DFT results

* Fe3VNb2 in P63/mmc, no. 194: r2SCAN ε_2^inter(0.5 eV) 105, ε_2^inter(0.75 eV) 77, ε_2^inter(1 eV) 69, ε_2^inter(1.25 eV) 51, ε_2^inter(1.5 eV) 43, ε_2^inter(2 eV) 31
* C15H11NO4S in P-1, no. 2: r²SCAN+rVV10 n(N 2p) per atom summed over filled states 4.3, band center ε_2p − E_VBM of occupied N states -4.68 eV, n(S 3p) per atom summed over filled states 1.6, band center ε_3p − E_VBM of occupied S states -7.12 eV
* Bi2S2BrCl in Pmm2, no. 25: r²SCAN+rVV10 hole mass along the a-axis 0.57 m_0, effective mass of holes in the c direction 1.1 m_0, hole effective mass along the b axis 1.9 m_0
* SnRuZr in P4/nmm, no. 129: r2SCAN ε_2^inter(0.5 eV) 19, ε_2^inter(0.75 eV) 19, ε_2^inter(1 eV) 31, ε_2^inter(1.25 eV) 16, ε_2^inter(1.5 eV) 10, ε_2^inter(2 eV) 15